Computed values

HSE06 predicts that interstitial O near the orthorhombic Hf0.5Zr0.5O2(100)/amorphous SiO2 interface (1.6 Å into the orthorhombic Hf0.5Zr0.5O2 from interface 2, bonded to 2 Hf + 1 O + 1 Zr at charge +2, bonded to 1 Hf + 2 Zr at charge -2) (remark: one site in one model; this method missed its lab check) has a vertical +1 → 0 transition level above the valence band maximum of orthorhombic Hf0.5Zr0.5O2 of 2.63 eV, an E_relax after vertical transition (+1 → 0) of 1.60 eV, a vertical 0 → +1 transition level above the valence band maximum of orthorhombic Hf0.5Zr0.5O2 of 0.01 eV, an E_relax after vertical transition (0 → +1) of 1.02 eV and an offset ΔQ of the potential energy minima in the configuration coordinate diagram, +1/0 of 4.1 amu^½ Å.